Simulation summary

## Mg impurity at the Σ5 (210)[001] symmetric tilt grain boundary in face-centered cubic Rh, one solute atom per 0.81 nm²
r2SCAN results
remark: this method missed its lab check
minimum segregation energy over all sites, relative to a substitutional site in bulk Rh (negative if bound): -0.43 eV